Computed values

rev-vdW-DF2 predicts that triclinic As1 S2 Sc1 in P1 has an effective mass of electrons of 0.84 m₀. r²SCAN predicts that CsRbAs2F8 in C2 (remark: doubtful) has a directionally averaged hole effective mass (harmonic mean) of 7.096 m₀. HSE06 gives monoclinic Fr2 I5 Na3 in C2/m an effective mass of electrons of 0.30 m₀. LDA gives Y2CoGe3 in Cm a mean density of states in a window of roughly ±0.2 eV centred on E$_{F}$ of 0.575 states/eV per atom. PBEsol gives Li2BaSrSb2 in P-3m1 a single-crystal elastic constant C13 of 22.02 GPa, a single-crystal elastic constant C33 of 43.14 GPa, a single-crystal elastic constant C44 of 29.96 GPa, a ν$_{VRH}$ of 0.192, a v$_{L}$ (polycrystal) of 3.864 km/s and a transverse elastic wave velocity in the polycrystal of 2.385 km/s. LDA predicts that monoclinic ordered SnS$_{1.25}$Se$_{0.75}$ in Pm has a directionally averaged hole effective mass (harmonic mean) of 0.599 m₀. TASK predicts that Sr2MgTeO6 in C2/m (on the lattice of Sr2PdTeO6) has a calculated VBM–CBM gap of 3.65 eV. r²SCAN predicts that rhombohedral B1 Te1 Ti2 in R$\bar{3}$m has a mean density of states in a window of roughly ±0.2 eV centred on E$_{F}$ of 0.585 states/eV per atom, an avg. Fermi velocity v$_{F}$ of 3.612 10⁵ m/s, a directionally averaged bare plasma frequency of 3.806 eV, a basal-plane Drude plasma energy ħω_p of 4.475 eV, a c-axis Drude plasma frequency of 1.845 eV and a direction-averaged ρλ of 13.45 10⁻¹⁶ Ω m². r²SCAN predicts that monoclinic Ir3 Ni5 Ta4 in C2/m has a cell volume per atom of 13.8 Å³ per atom. MACE-MPA-0 (machine-learned potential) gives trigonal C2 N4 Ti3 V3 in P3m1 (remark: without LO-TO splitting) a highest optical phonon frequency at Γ of 606 cm-1. r²SCAN predicts that monoclinic ordered GeS$_{1.5}$Se$_{0.5}$ in Pm (remark: doubtful) has an effective mass of electrons of 0.44 m₀. HSE06 gives orthorhombic Ge1 Si3 V1 W1 in Amm2 a formation energy per atom of -0.31 eV/atom.